Task: estimate the r²SCAN+rVV10 result for a surface Ti atom (bonded to 10 Si; 2.1 Å below the surface's top heavy atom; one of 4 alike) of clean C54-TiSi₂(001) (remark: the thin slab distorts; the surface is metastable, as it has a lower form).
Answer: shortest bond length Ti-Si 2.61 Å and longest bond length Ti-Si 2.78 Å